Cu2AlInO4 in R-3m by r²SCAN => G$_{VRH}$ 52.15 GPa, Hill Young's modulus E$_{H}$ 140.9 GPa, elastic tensor component C$_{11}$ 210.8 GPa, elastic tensor component C$_{12}$ 92.28 GPa, elastic tensor component C$_{13}$ 110.0 GPa